gaseous tetraisopropoxotitanium (Ti(OiPr)4), Ti atom (bonded to 4 O), isolated molecule
functional: r2SCAN+rVV10
Ti-O bond length (min): 1.80 angstrom
Ti-O bond length (max): 1.81 angstrom